Computed values

gas-phase ion-pair formation e⁻ + GaCp3 → GaCp2⁺ + Cp⁻ + e⁻
functional: ωB97M-V//ωB97X-D3(BJ)
remark: not checked against measurements
thermochemical onset at 0 K: 6.43 eV

gas-phase ion-pair formation e⁻ + Ti(MeCp)H3 → TiH3⁺ (rearranged) + MeCp⁻ + e⁻
functional: ωB97M-V//ωB97X-D3(BJ)
remark: not checked against measurements; unsure, as CCSD(T) disagrees
thermochemical onset at 0 K: 9.25 eV

gas-phase ion-pair formation e⁻ + ZnEt2(AsH3) → ZnEt(AsH3)⁺ + C2H5⁻ + e⁻
functional: CCSD(T)//ωB97X-D3(BJ)
remark: not checked against measurements
thermochemical onset at 0 K: 8.55 eV

the gas-phase ion-pair formation e⁻ + SiBr(NMe2)3 → SiBr(NMe2)2⁻ + NMe2⁺ (rearranged) + e⁻
functional: ωB97M-V//ωB97X-D3(BJ)
remark: not checked against measurements
thermochemical onset at 0 K: 8.10 eV